## Cm InGa3N4(010) [wurtzite (11-20)] on P-4m2 AlInAs2(100) [zincblende (110)]
r²SCAN+rVV10 with HSE06 band edges results
valence offset (film less substrate): -1.04 eV
conduction offset (film less substrate): -0.254 eV

## Mg2Sn (110) (Fm-3m) covered by LiBr (100) (Fm-3m), coincidence cell 2
r²SCAN+rVV10 with HSE06 band edges results
valence offset (film less substrate): -3.91 eV
conduction offset (film less substrate): 2.18 eV

## SrTiO3 (100) (Pm-3m) covered by RbLaS2 (10-14) (R-3m)
r²SCAN+rVV10 with HSE06 band edges results
valence offset (film less substrate): 1.44 eV
conduction offset (film less substrate): 1.53 eV

## BaTiO3 (11-20) (R3m) covered by PbTiO3 (100) (P4mm)
r²SCAN+rVV10 with HSE06 band edges results
valence offset (film less substrate): 1.25 eV
conduction offset (film less substrate): 0.438 eV

## P4/nmm LiOH(001) on Pnna GeAsSe(001)
r²SCAN+rVV10 with HSE06 band edges results
valence offset (film less substrate): -0.610 eV
conduction offset (film less substrate): 3.30 eV

## Fm-3m NaCl(100) on P4/nmm AgLaOS(001), fit 2
r²SCAN+rVV10 with HSE06 band edges results
valence offset (film less substrate): -3.51 eV
conduction offset (film less substrate): 0.783 eV

## I-42m Cu2CdGeSe4(001) on Pm-3m ScF3(100)
r²SCAN+rVV10 with HSE06 band edges results
valence offset (film less substrate): 6.48 eV
conduction offset (film less substrate): -1.49 eV

## C2/m ZnV2O6(201) on Fd-3m C(100)
r²SCAN+rVV10 with HSE06 band edges results
valence offset (film less substrate): -0.785 eV
conduction offset (film less substrate): -2.51 eV